Simulation summary

c-silicon, substitutional Zn dopant next to a substitutional Pt dopant, charge -1, spin 1/2, about Cs symmetry, nucleus: Si with 4 Si at 2.35 to 2.36 Å, 3.92 Å from the atom with the most spin, mean of 2 alike by DD-PBE0 on HSE06 geometries (remark: sensitive to the k-mesh) -> Voronoi spin population of the atom 0.033 electrons
ZrSiO4 in I41/amd, Al on Si's site next to interstitial H, charge +1, spin 1/2, about C1 symmetry, nucleus: O with 1 Al at 1.81 Å and 2 Zr at 2.23 to 2.34 Å, with the most spin by hybrid DFT (HSE06) -> local p-channel spin population (PAW-sphere projection) 0.671 electrons